Crystal & Space group & System & Method & Remark & Result \\
\hline
ilmenite-type LiNbO3 & R-3 & Ir substituting for Li, 1 in 8 & r2SCAN meta-GGA & - & energy of substitution 7.28 eV \\
Ag2CrO2 & P-3m1 & (10-10) surface, 7.6 Å film & MS-B86bl & - & density of states within about 0.2 eV of the Fermi energy 0.319 states/eV per atom; spin polarisation near the Fermi level 71.19 %; largest local spin magnetic moment μ$_{spin}$ 2.831 μB \\
IrCo5Ni & I4mm & (100) surface, 6.3 Å film & BEEF-vdW & - & WF 4.74 eV \\
Ir$_{4}$Rh$_{5}$ & I4/mmm & neutral rhodium on the iridium site, Rh-rich case, periodic cell with 27 atoms & r2SCAN+D3(BJ)-ATM & - & E$_{form}$ -0.05 eV \\
Zr$_{2}$AgAl$_{2}$ & P4/mbm & (100) surface, t$_{film}$ = 6.6 Å & r2SCAN meta-GGA & - & WF 3.76 eV \\
In$_{2}$Ga$_{3}$N$_{5}$ & I$\bar{4}$m2 & neutral copper at an interstitial site, 50-atom supercell, elemental reference states & BEEF-vdW & doubtful: it includes the strain energy of another functional's geometry & E$_{form}$ 4.21 eV \\
V$_{2}$ZnN & P6$_{3}$/mmc & (10$\bar{1}$0) surface, t$_{film}$ = 7.4 Å & PBEsol+DMFT & - & largest persistent d-electron local moment in the paramagnet 0.726 μB; largest instantaneous d-shell magnetic moment 2.062 μB; ratio of the quasiparticle effective mass to the band mass 1.518 \\
ScZr4N & P-1 & - & HSE06 hybrid DFT & - & density of states within about 0.4 eV of the Fermi energy 0.648 states/eV per atom \\